Calculated properties

When MgIn on diamond(111) is calculated with r²SCAN, the interfacial energy is 2.98 J m-2.
We ran r²SCAN+rVV10 on P63/mmc Ru(10-11) on P21/c TaON(100) and found that its minimum atom–atom distance between film and substrate is 1.99 Å and its dipole-induced potential shift at the interface is -0.39 eV.